V$_2$MnMo (P4/mmm) by LDA (remark: doubtful: it includes the strain energy of another functional's geometry) => mixing energy relative to VMo and VMn in the Pm-3m structure 56.89 meV/atom